First-principles data

| Formula | Symmetry | System | Functional | Remark | Result |
|---|---|---|---|---|---|
| wurtzite AlN | P63mc | In on Al's site, neutral, 1e20 defects/cm³ | HSE06 (partly with r²SCAN force constants) + T-matrix and Boltzmann transport | the same calculation in r2SCAN missed its lab check | average rate of phonon scattering by defects at 2 THz 2.4 ns⁻¹; average rate of phonon scattering by defects at 3 THz 39 ns⁻¹; average rate of phonon scattering by defects at 4 THz 500 ns⁻¹; average rate of phonon scattering by defects at 6 THz 84 ns⁻¹; average rate of phonon scattering by defects at 8 THz 69 ns⁻¹; average rate of phonon scattering by defects at 12 THz 72 ns⁻¹ |
| SiO2 (amorphous) | - | reaction Si-O + H2 → Si-H + H-O of one molecule with one Si-O bond, at one 1.62 Å bond picked for a low transition state, with the attacked Si bonded to 4 O, and the leaving O to 2 Si at an angle of 132° to the bond | r²SCAN on r²SCAN+rVV10 geometries | barely checked against measurements; a learned potential made the glass; probably about 0.2 eV too low, to judge by coupled cluster on molecules | ΔE‡ (relative to the separated gas molecule and glass) 2.16 eV; barrier height from the molecule's lowest-energy configuration adjacent to the bond 2.17 eV |